With PBEsol+D3, we obtain for Cd2HgSeTe2 (I-4m2) a shear modulus (VRH average) of 12.68 GPa, a Hill-averaged Young's modulus of 35.13 GPa, a c11 of 71.67 GPa, a c12 of 36.02 GPa, a c13 of 46.54 GPa and a c33 of 58.74 GPa.
With PET-OMAD-S (machine-learned potential), we obtain for Nb2 P3 Ta1 (I4/mmm) a shear modulus (VRH average) of 49.24 GPa, a Hill-averaged Young's modulus of 134.9 GPa, a c11 of 259.7 GPa, a c12 of 198.3 GPa, a c13 of 84.94 GPa and a c33 of 305.3 GPa.
Calculations on seifertite (SiO2) (Pbcn) with PBEsol yield a shear modulus (VRH average) of 221.9 GPa, a Hill-averaged Young's modulus of 537.6 GPa, a Hill-averaged Poisson ratio of 0.211, an aggregate compressional wave velocity VP of 11.87 km/s and a speed of sound (shear waves, polycrystal) of 7.179 km/s. Experiment gives SiO2 (amorphous) a Young's modulus of 75 GPa (fibre), a Poisson's ratio of 0.17 (glass) and a transverse speed of sound of 3.76 km/s. Experiment gives SiO2 (amorphous, fused silica) a shear modulus of 31.2 GPa (listed as c44 of the isotropic solid). Experiment gives SiO2 (quartz, P3121) a longitudinal speed of sound of 6.05 km/s.
Calculations on Bi1 O7 Ta1 Y2 (Imma) with MACE-MPA-0 (machine-learned potential) yield a shear modulus (VRH average) of 77.69 GPa, a Hill-averaged Young's modulus of 199.2 GPa, a Hill-averaged Poisson ratio of 0.282, an aggregate compressional wave velocity VP of 5.958 km/s, a speed of sound (shear waves, polycrystal) of 3.284 km/s and a Debye temperature from elastic constants of 449.5 K.
Calculations on PbGe7 (Pmm2) with PET-MAD-S 1.6 (machine-learned potential) yield a shear modulus (VRH average) of 32.13 GPa and a Hill-averaged Young's modulus of 80.51 GPa.
With rev-vdW-DF2, we obtain for Br6 Pb1 Zr1 (P312) a shear modulus (VRH average) of 4.32 GPa, a Hill-averaged Young's modulus of 11.40 GPa, a c11 of 21.23 GPa, a c12 of 11.71 GPa and a c13 of 2.81 GPa.
With PBE, we obtain for YNiBi (F-43m) (on the lattice of YPtBi) a shear modulus (VRH average) of 31.75 GPa, a Hill-averaged Young's modulus of 77.54 GPa, a c11 of 99.57 GPa, a c12 of 19.71 GPa, a c44 of 27.23 GPa and a highest spin moment of any atom of 0.000 Bohr magnetons.
With SevenNet-l3i5 (machine-learned potential), we obtain for Ag2 Al1 Bi1 Co2 (P3m1) a shear modulus (VRH average) of 13.67 GPa, a Hill-averaged Young's modulus of 38.59 GPa, a c11 of 125.0 GPa, a c12 of 71.52 GPa, a c13 of 53.47 GPa and a c33 of 77.70 GPa.
With PBE+D3(BJ), we obtain for Bi1 S3 Sb1 (R3m) a shear modulus (VRH average) of 24.74 GPa, a Hill-averaged Young's modulus of 61.02 GPa, a c11 of 97.87 GPa, a c12 of 27.64 GPa and a c13 of 21.18 GPa.
Calculations on Cd1 Ge2 O6 Zn1 (R3) with MACE-MPA-0 (machine-learned potential) yield a shear modulus (VRH average) of 42.85 GPa, a Hill-averaged Young's modulus of 112.0 GPa, a c11 of 277.8 GPa, a c12 of 116.1 GPa, a c13 of 28.83 GPa and a c33 of 106.2 GPa.
Calculations on hexagonal GaN with GFN1-xTB (tight binding) yield a shear modulus (VRH average) of 52.92 GPa, a Hill-averaged Young's modulus of 134.5 GPa, a c11 of 175.8 GPa, a c12 of 64.60 GPa, a c13 of 49.38 GPa and a c33 of 201.0 GPa. In the lab, it shows a shear modulus of 121 GPa (wurtzite, single crystal, indentation), a Young's modulus of 287 GPa (wurtzite), a C11 of 390 GPa (298 K), a C12 of 145 GPa (wurtzite), a C13 of 110 GPa (wurtzite, 298 K) and a C33 of 390 GPa (wurtzite, 298 K).
Calculations on Mo2 Ni1 (P-3m1) with EAM (force field) (remark: doubtful: the cell is unstable against strain in DFT) yield a shear modulus (VRH average) of 33.17 GPa, a Hill-averaged Young's modulus of 89.46 GPa, a c11 of 156.1 GPa, a c12 of 69.96 GPa, a c13 of 60.63 GPa and a c33 of 193.4 GPa.
Calculations on Bi1 La1 O6 Sc1 Ti1 (R3) with CHGNet 0.3.0 (machine-learned potential) yield a shear modulus (VRH average) of 33.60 GPa, a Hill-averaged Young's modulus of 89.82 GPa, a c11 of 170.6 GPa, a c12 of 100.4 GPa, a c13 of 65.93 GPa and a c33 of 89.94 GPa.
Calculations on Ba1 Be3 O4 (P-62c) with PBE yield a shear modulus (VRH average) of 76.05 GPa, a Hill-averaged Young's modulus of 191.6 GPa, a c11 of 265.6 GPa, a c12 of 90.73 GPa and a c13 of 55.80 GPa.
With SevenNet-0+D3(BJ) (machine-learned potential), we obtain for InS (P63/mmc) a shear modulus (VRH average) of 16.08 GPa, a Hill-averaged Young's modulus of 42.24 GPa, a c11 of 83.34 GPa, a c12 of 35.74 GPa, a c13 of 15.28 GPa and a c33 of 55.02 GPa.
With MACE-MPA-0 (machine-learned potential), we obtain for Ni4SiGe3 (R3) a shear modulus (VRH average) of 35.90 GPa, a Hill-averaged Young's modulus of 99.23 GPa, a c11 of 181.3 GPa, a c12 of 124.9 GPa, a c13 of 108.6 GPa and a c33 of 216.9 GPa.